{"formula": "BeCdSe2", "sg": "I-42d, tetragonal", "case": "Mg-on-Be substitution, 1 of 8 replaced", "xc": "DFT-HSE06", "remark": "doubtful: it includes the strain energy of another functional's geometry", "substitution energy [eV]": -0.8}
{"formula": "Ti3B4", "sg": "C2/m", "case": "Na substituting for Ti (7-fold site), 1 in 15", "xc": "PET-OMAD-S (machine-learned potential)", "substitution energy [eV]": 4.7}
{"formula": "InAlBi2", "sg": "I-42d, tetragonal", "case": "Zn-on-In substitution, 1 of 8 replaced", "xc": "MS2", "remark": "doubtful: it includes the strain energy of another functional's geometry", "substitution energy [eV]": 0.4}
{"formula": "Ti8C5", "sg": "R-3m, rhombohedral", "case": "Sn-on-Ti substitution (3-fold site), 1 of 16 replaced", "xc": "DFT-PBEsol", "substitution energy [eV]": 2.0}
{"formula": "Nb2AlSb3", "sg": "P-4m2, tetragonal", "case": "Bi-on-Sb substitution (8-fold site), 1 of 24 replaced", "xc": "DFT-HSE06", "substitution energy [eV]": 1.2}
{"formula": "Hf2TaS4Se2", "sg": "P-3m1, trigonal", "case": "P-on-S substitution (site 2 of 2), 1 of 16 replaced", "xc": "PET-OMat-S (machine-learned potential)", "remark": "doubtful: it includes the strain energy of another functional's geometry", "substitution energy [eV]": 2.3}
{"formula": "Nb3Ir", "sg": "Pm-3n, cubic", "case": "Sb-on-Nb substitution, 1 of 24 replaced", "xc": "PET-MAD-S 1.6 (machine-learned potential)", "substitution energy [eV]": 0.2}
{"formula": "Sr2Ir3O8", "sg": "C2/m", "case": "S substituting for O (site 3 of 3), 1 in 16", "xc": "DFT-r2SCAN", "substitution energy [eV]": 2.0}
{"formula": "Bi2InSb3Te9", "sg": "P3m1", "case": "Pb substituting for Bi (site 1 of 2), 1 in 6", "xc": "r2SCAN+D3(BJ)", "substitution energy [eV]": 0.0}
{"formula": "V3Ga2C", "sg": "P4132", "case": "Si substituting for Ga, 1 in 8", "xc": "DFT-r2SCAN", "substitution energy [eV]": 0.0}
{"formula": "Sb2Se2Te", "sg": "R3m, rhombohedral", "case": "I-on-Se substitution (6-fold site), 1 of 14 replaced", "xc": "DFT-r2SCAN", "remark": "doubtful: it includes the strain energy of another functional's geometry", "substitution energy [eV]": 0.8}
{"formula": "Ge3N4 (germanium nitride)", "sg": "P31c, trigonal", "case": "Zn-on-Ge substitution (site 1 of 2), 1 of 12 replaced", "xc": "r2SCAN+rVV10", "remark": "doubtful: it includes the strain energy of another functional's geometry", "substitution energy [eV]": 3.8}
{"formula": "MAX-phase V2GaC", "case": "Ge-on-Ga substitution, 1 of 8 replaced", "xc": "DFT-PBEsol", "substitution energy [eV]": 0.0}
{"formula": "MgTaRuIr", "sg": "F-43m, cubic", "case": "Li-on-Mg substitution, 1 of 8 replaced", "xc": "DFT-r2SCAN", "remark": "doubtful", "substitution energy [eV]": 0.4}
{"formula": "Pd3Al", "sg": "P4/mbm, tetragonal", "case": "Si-on-Al substitution, 1 of 8 replaced", "xc": "DFT-HSE06", "remark": "doubtful: it includes the strain energy of another functional's geometry", "substitution energy [eV]": 0.5}
{"formula": "Hg2Zn2S3Te", "sg": "Pm", "case": "P substituting for S (site 3 of 6), 1 in 12", "xc": "r2SCAN+SOC", "remark": "doubtful: it includes the strain energy of another functional's geometry", "substitution energy [eV]": 1.0}